Si(110) with a monolayer of F (one on each outermost Si atom), etch step (*Si)(*SiF)2SiF + MeOH(g) → (*Si)(*SiF)2Si(OCH3) + HF(g) (MeOH replacing F), 1.25 nm² supercell
functional: HSE06-D3(BJ)//r2SCAN+rVV10
remark: its k-points omit Γ, so the gap may be too wide
vacuum-aligned lowest unoccupied level of the product slab, free of gaseous products: -4.48 eV